Crystal; Symmetry; System; Functional; Calculated band gap [eV]
Ag2ScSn; P4/mmm; -; hybrid DFT (HSE06); 0.00
Ag2VPO6; C2/m; at 4 GPa; hybrid DFT (HSE06); 3.20